{"compound": "atomic oxygen incorporated interstitially just below the (10-11)-oriented Ru surface", "system": "the most weakly bound atom of an adsorbed layer of 4.5 O atoms/nm² (3 per cell), with the others left on the surface, most stable site 2.15 to 4.3 Å deep", "method": "rev-vdW-DF2", "wavenumber ν̃ of the lowest of three localised oxygen vibrations in a static lattice [cm⁻¹]": 594, "middle of the three vibrational frequencies of O (host atoms fixed) [cm⁻¹]": 615, "frequency ν of the stiffest of the three localized O modes with the host held fixed [cm⁻¹]": 724}